{"compound": "SrCuGaN", "space_group": "P4/nmm, tetragonal", "method": "r²SCAN", "mean density of states in a window of roughly ±0.4 eV centred on EF [states/eV per atom]": 0.279}
{"compound": "HgGa2S2Se2", "space_group": "C2, monoclinic", "system": "Li_i[0], 35-atom simulation cell, with respect to the elemental phases", "method": "HSE06", "remark": "doubtful: it includes the strain energy of another functional's geometry", "E_form [eV]": -0.71}
{"compound": "Zn2Sn2GeO8(100) surface", "space_group": "C2/m, monoclinic", "system": "film thickness 10.4 Å", "method": "PBEsol", "IP [eV]": 7.30}
{"compound": "Hf2Ni2GaBi(010) surface", "space_group": "I-42d, tetragonal", "system": "film thickness 8.5 Å", "method": "r²SCAN+rVV10", "surface formation energy [J/m²]": 2.08}
{"compound": "Hf3Ti2In3", "space_group": "P63/mcm", "method": "HSE12s", "theoretical electronic band gap [eV]": 0.00}
{"compound": "YScIn2N4", "space_group": "P2_1/m, monoclinic", "method": "PBEsol", "B0 [GPa]": 181}
{"compound": "Sr2AuN", "space_group": "R-3m", "system": "(11-20) surface, 3.8 Å film", "method": "HSE06", "theoretical direct band gap [eV]": 1.416}
{"compound": "MgZr12Al3", "space_group": "P4/mmm, tetragonal", "system": "Ge_Al (site 1 of 2), 1 out of 6", "method": "PET-OMat-S (machine-learned potential)", "energy of substitution [eV]": -0.25}
{"compound": "Ba2SnPbRh2Ge4", "space_group": "Amm2, orthorhombic", "method": "revTPSS", "mean density of states in a window of roughly ±0.4 eV centred on EF [states/eV per atom]": 0.420}
{"compound": "Cr4AlGeC2", "space_group": "P-6m2", "system": "(11-20) surface, 4.3 Å film", "method": "r²SCAN", "remark": "doubtful: the reference from which the result counts may be unsound", "surface formation energy [J/m²]": 1.89}
{"compound": "WMo14Al", "space_group": "P4/mmm", "system": "neutral Mo vacancy (site 3 of 5), 32-atom cell, from the pure elements", "method": "PET-OMat-S (machine-learned potential)", "E_form [eV]": 3.44}
{"compound": "NaTaO3", "space_group": "Cmcm, orthorhombic", "system": "V_O[0] (site 3 of 3), 40-atom simulation cell, with respect to the elemental phases", "method": "SCAN+rVV10", "remark": "doubtful: it includes the strain energy of another functional's geometry", "E_form [eV]": 6.68}
{"compound": "KGeF2Cl(010) surface", "space_group": "P2_1/m, monoclinic", "system": "film thickness 5.9 Å", "method": "HSE06", "mean NN distance [Å]": 2.091, "film thickness t from the outermost nuclear positions [Å]": 5.496, "minimum nearest-neighbour distance [Å]": 1.808}
{"compound": "CrAs2(010) surface", "space_group": "Cmc2_1, orthorhombic", "system": "film thickness 22.7 Å", "method": "PET-OMat-S (machine-learned potential)", "surface formation energy [J/m²]": 0.72}
{"compound": "La2MnPt3As4", "space_group": "P-4m2", "system": "neutral Pt-on-As antisite (site 3 of 3), 30-atom cell", "method": "HISS", "remark": "not the ground state", "mean density of states in a window of roughly ±0.4 eV centred on EF [states/eV per atom]": 0.263, "spin polarization ratio near the Fermi energy [%]": -2.45, "net spin magnetic moment per cell [μ_B]": 14.3, "maximum local spin moment [μ_B]": 4.464}
{"compound": "Li5CuO4", "space_group": "C2/m", "method": "PBEsol+DMFT", "theoretical electronic band gap [eV]": 1.92}